First-principles data

r2SCAN meta-GGA gives the (101) face of tetragonal Ga4CuY5 (P4/mmm) (13.7 Å slab) a work function of 3.60 eV.

SevenNet-l3i5 (machine-learned potential) gives the (001) face of monoclinic Ni7Nb2 (C2/m) (11.7 Å slab) a surface energy of 1.52 J/m².

r2SCAN meta-GGA predicts that Ca substituting for Sr in Sr2Pd3 (C2/c) (1 in 12) has a density of states within about 0.4 eV of the Fermi level of 0.285 states/eV per atom.

r2SCAN meta-GGA predicts that neutral antisite nitrogen on the gallium sublattice (N_Ga) (site 1 of 6) in monoclinic Ga6N5Sb (Pm) (periodic cell with 24 atoms) has a largest shift of a host atom of 0.453 Å.

DFT (PBEsol) gives the (111) face of Cu3Au-type SnNi3 (8.5 Å slab) a work function of 4.76 eV.

r2SCAN meta-GGA gives a tin dopant on an antimony site (Sn_Sb) in tetragonal Mo5Sb4 (I4/m) (on 1 of 12 sublattice sites) a substitution energy of 0.22 eV.

GW (G0W0 from PBEsol) predicts that the (001) face of tetragonal ordered Cs0.5Li0.5I (P4/nmm) (10.5 Å slab) has a calculated band gap of 5.63 eV.

HSEsol predicts that monoclinic Ge7SSe5Te (Cm) has a calculated widest gap near the Fermi level of 0.421 eV and a calculated gap between filled and empty levels of 0.421 eV.